1. In2Se (P-3m1), on the lattice of In2Te: PBEsol lowest ω_opt(Γ) (< 0 if imaginary) 66.09 cm-1
2. cubic NaAg3HfS4 (sodium silver hafnium sulfide) (No. 215): PBEsol lowest ω_opt(Γ) (< 0 if imaginary) 42.38 cm-1, mean high-frequency relative permittivity 5.263, isotropically averaged refractive index n(λ → ∞) 2.294, extraordinary minus ordinary refractive index 0.000
3. MgPb2S2Se (I4/mmm), at 4 GPa: r2SCAN lowest ω_opt(Γ) (< 0 if imaginary) 38.40 cm-1, average lattice thermal conductivity at 300 K 2.814 W m-1 K-1, basal-plane (⊥ c) lattice thermal conductivity at T = 300 K 3.213 W m-1 K-1, phonon thermal conductivity along the c-axis at 300 K 2.016 W m-1 K-1, average κL at 300 K (isotopically pure) 2.821 W m-1 K-1
4. Nb4AsP3 (C2), -0.75% biaxial strain in the (001) plane: PBEsol lowest ω_opt(Γ) (< 0 if imaginary) 146.5 cm-1
5. hexagonal Si5C (No. 187): PET-OMAD-S (machine-learned potential) lowest ω_opt(Γ) (< 0 if imaginary) 64.27 cm-1
6. rhombohedral AgPbP (silver lead phosphide) (No. 160): HSE06 lowest ω_opt(Γ) (< 0 if imaginary) 47.56 cm-1
7. alpha-PbO (No. 129), biaxially strained by +3% in the (110) plane: rVV10 lowest ω_opt(Γ) (< 0 if imaginary) 75.22 cm-1
8. rhombohedral Sr-Ir-Cu compound Sr2IrCu (No. 160): PBEsol lowest ω_opt(Γ) (< 0 if imaginary) 82.76 cm-1
9. trigonal Ga5AlP2Sb4 (No. 156): PET-OMAD-S (machine-learned potential) lowest ω_opt(Γ) (< 0 if imaginary) 30.32 cm-1
10. hexagonal ZrS2 (zirconium sulfide) (No. 186): rVV10 lowest ω_opt(Γ) (< 0 if imaginary) 22.90 cm-1
11. rhombohedral ordered Si0.5Sn0.5 (No. 166): PBEsol lowest ω_opt(Γ) (< 0 if imaginary) 26.85 cm-1
12. tetragonal BaCuAlSi2 (barium copper aluminum silicide) (No. 119): r2SCAN lowest ω_opt(Γ) (< 0 if imaginary) 36.12 cm-1
13. rhombohedral InGa4N2As3 (No. 160): PBEsol lowest ω_opt(Γ) (< 0 if imaginary) 32.83 cm-1
14. tetragonal ZrMoGe2Sb2 (No. 99): PET-MAD-S 1.6 (machine-learned potential) lowest ω_opt(Γ) (< 0 if imaginary) 103.0 cm-1
15. RaCd2As2 (P-3m1): r2SCAN lowest ω_opt(Γ) (< 0 if imaginary) 55.30 cm-1
16. monoclinic CuF3 (copper fluoride) (No. 12), biaxially strained by -0.8% in the (001) plane: HSE06+D3(BJ) lowest ω_opt(Γ) (< 0 if imaginary) 170.5 cm-1